Calculated properties

| Crystal | Symmetry | Case | Method | Remark | Result |
|---|---|---|---|---|---|
| the reaction Rh(cod)(Cp)* → Rh(Cp)* + cod* on Rh(111) precovered with 7.6 CO per nm² | - | 1.57 nm² cell, cod: 1,5-cyclooctadiene | r2SCAN+rVV10//rev-vdW-DF2 | the same calculation in rev-vdW-DF2 missed its lab check on clean surfaces' barriers; the barrier may be too high, as the path starts above the reactants' lowest state; DFT didn't follow the whole path; the slab's lower magnetic state isn't used | forward barrier E_a,fwd, referenced to the adsorbed reactant 2.29 eV |
| wurtzite AlN | - | substitutional Hf on the Al site complexed with a N-site vacancy, q = +1, S = 1/2, approximate Cs symmetry | DD-PBE0 on HSE06 geometries | - | summed spin population Σρ(Al) 0.39 electrons; summed spin population Σρ(Hf) 0.35 electrons; summed spin population Σρ(N) 0.25 electrons |
| a-InGaZnO (In:Ga:Zn = 5:1:6) | - | O atom (neighbours Ga at 1.85 Å (which has 4 O), Zn at 1.97 Å (4 O), Zn at 2.10 Å (4 O), In at 2.24 Å (6 O); 3.59 Å from the defect) at an O vacancy (charge 0; the missing O was bonded to 2 In and 2 Zn; nearest metals In at 1.8 Å, In at 1.9 Å, Zn at 2.0 Å, Zn at 2.6 Å and Ga at 3.7 Å), broadening of 1 eV, energy axis shifted so the ZnO peak matches experiment | r2SCAN with a full core hole | such values missed their lab check; a learned potential made the glass | O K-edge absorption onset at a cross section of 0.25 Mb 532.50 eV; center of mass of the O K-edge XAS spectrum between 528 and 548 eV 538.59 eV; O K-edge XAS peak position (1st of 3 peaks) 535.7 eV; energy of the 2nd of 3 maxima in the oxygen K-edge X-ray absorption spectrum 537.8 eV; hν at O K-edge XAS peak 3 of 3 545.4 eV |
| non-polar Pbcn phase of Hf₀.₂₅Zr₀.₇₅O₂ with 3.12% of the cations replaced by Ti | - | fully relaxed, single Zr₂₄Hf₇TiO₆₄ SQS | HSE06 on r2SCAN+rVV10 geometries | not checked against measurements | highest occupied level relative to that of the polar Pca2_1 phase, aligned at the anions -0.37 eV; anion-aligned conduction band edge, with the polar Pca21 phase's conduction band edge as zero 0.21 eV |
| m-phase HfO₂ (P21/c) containing lanthanum at 6.25% and tungsten at 3.12% of all cations | - | fully relaxed, single Hf₂₉La₂WO₆₄ SQS | HSE06 | - | orientationally averaged static dielectric constant, clamped cell 19.0; ε_min^S (static, smallest principal value) 15.4; intermediate principal static κ at fixed strain 19.5; ε_max^S (static, largest principal value) 22.2 |
| reaction Ti(CH3)Cl3* → Ti(CH2)Cl3* + H* on Al-terminated γ-TiAl(110) precovered with 8.8 CH3 per nm² | - | surface cell area 1.37 nm² | harmonic transition-state theory on r2SCAN+rVV10//rev-vdW-DF2 | the same calculation in rev-vdW-DF2 missed its lab check on clean surfaces' barriers; the surface itself rearranges; the layer has a lower arrangement that the search missed; the search may have missed a lower arrangement of the layer; may include a further rebuilding of the surface; the layer is metastable; only an estimate, as no saddle converged; the slab's lower magnetic state isn't used; may be too fast, as any rise to the separated fragments isn't counted | log10 k_f(200 °C) in s⁻¹ 0.2; log10 k_f(300 °C) in s⁻¹ 2.5; log10 k_f(400 °C) in s⁻¹ 4.1 |
| Mo(110)-(2×1) with 0.5 ML of O in threefold hollow sites | - | C atom (bonded to 3 H and N; one of 4 alike) of intact adsorbed Hf(NEtMe)4, surface coverage 0.55 nm⁻² | r2SCAN+rVV10 | at best metastable, as a reacted form is lower | minimum C–H bond length 1.09 angstrom; maximum C–H bond length 1.10 angstrom; r(C-N) 1.47 angstrom; perpendicular height above the outermost heavy atom of the adsorbate-free substrate 1.9 angstrom |
| one He atom on free-standing monolayer H-phase MoSe₂ with a single Se → O substitution in the upper Se layer | - | - | transition-state theory on HSE06-D3(BJ) on r2SCAN+rVV10 geometries | not checked against measurements; rough, by a factor of ten or more; no tunnelling | log₁₀ of the per-pore translocation rate in s⁻¹ from gas at 25 °C and 1 bar -74.1; log₁₀ of the per-pore translocation rate in s⁻¹ from gas at 400 °C and 1 bar -29.1 |
| the reaction N(CH3)2* → CH3NCH2* + H* on Si-terminated NbSi2(10-12) precovered with 5.9 N per nm² | - | 1.53 nm² cell | rev-vdW-DF2 | this method missed its lab check on clean surfaces' barriers; the layer has a lower arrangement that the search missed; the surface itself rearranges; the barrier may be too low, as DFT didn't follow the whole path | transition-state energy relative to that on the clean surface, both referenced to the gas phase -0.03 eV |
| bare Al(111) | - | band of the antisymmetric Ru-C stretch of CH bonded to two C and Ru (mixed with the skeletal bend at CH bonded to two C and Ru; 2 modes per cell) at the reacting site after the step RuCp2 → Ru(C5H5)* + C5H5*, 1.1 nm² cell | PBEsol | such values missed their lab check in r2SCAN+rVV10; the product may have lower forms | intensity-weighted average harmonic wavenumber 344 cm⁻¹ |
| polar orthorhombic (Pca21) Hf₀.₅Zr₀.₅O₂ with N on 3.12% of the anion sites and compensating vacancies on 1.56% of the O sites | - | (001) film under 0% biaxial strain, one quasirandom Hf₁₆Zr₁₆O₆₁N₂ supercell, lowest of the unconstrained polarization-reversal paths found, 32 f.u. reversed | r2SCAN+rVV10 | not checked against measurements; the path passes a structure below both polar states | ferroelectric switching energy barrier 42.0 meV per formula unit |
| Cl/Si₀.₅Ge₀.₅(100)-(2×1) at a coverage of one Cl on each dimer atom | - | etch step (*Si)2SiCl2 + HCl(g) → (*Si)SiCl3 + *SiH (HCl breaking the Si-Si back bond; once the site has reacted with 1 HCl), silicon atom with starting bonds of 2.06 and 2.07 Å to chlorine and 2.36 and 2.38 Å to silicon, losing the 2.38 Å bond, 1.22 nm² simulation cell | RPBE//r2SCAN+rVV10 | r2SCAN+rVV10 missed its lab check on barriers; includes the strain of a crowded layer; one random arrangement of the alloy; other bonds change too | forward barrier from the adsorbed state 2.12 eV; ΔE‡ measured from the separated reactants 2.20 eV; energy barrier for the reverse reaction 0.87 eV; overall activation barrier ΔE‡ (largest uphill difference between any state and a subsequent one) 2.20 eV |
| Si substituting for C close to the interface between Al₂O₃ and 4H-SiC(0001) | - | in 4H-SiC at 0.5 Å from interface 2, the C-face (0001̄) side contacting Al₂O₃, (1O, 3Si)-coordinated site | TASK | one site in one model; a metastable level in HSE06; involves a charge that breaks a bond of the interface's own; not converged with the cell's size; the same calculation in HSE06 missed its lab check | defect level (0/-1) above E_V of 4H-SiC 0.98 eV; defect level (-1/-2) above E_V of 4H-SiC 1.00 eV |
| first transition state in the aqueous cleavage of the Si-N bond of Si(NH2)2F-N(SiH3)2 (a cluster model of silicon nitride) by HO2⁻ (keeping its O-O bond) | - | 3 further explicit waters, etchant at 1 mol/L, associative path; at this point: Si-O forms and H transfer | ωB97M-V/SMD//B3LYP-D4 | - | Wiberg bond index (WBI) for the Si-N bond to the departing group 0.69; IAO partial charge of the central Si 1.80 e; leaving N atom charge (IAO) -1.34 e; Si-O Wiberg bond order (forming bond) 0.20 |
| V2N | P-31m | Ti migration by the vacancy mechanism, on V's site, paired with a vacancy of V | RPBE on r2SCAN geometries | not checked against measurements | solute–vacancy binding energy (positive = attractive) 0.01 eV |
| a-InGaZnO (In:Ga:Zn = 2:3:1) | - | O atom (bonded to 2 In and 1 Ga; 3.40 Å from the defect) at an O vacancy (charge +2; the missing O was bonded to 2 In, 1 Ga and 1 Zn; nearest metals In at 2.1 Å, Ga at 2.2 Å, In at 2.3 Å, Zn at 2.6 Å and In at 3.2 Å) | HSE06 on r2SCAN geometries | such values missed their lab check; a learned potential made the glass | ¹⁷O QCC (C_Q) 5.58 MHz |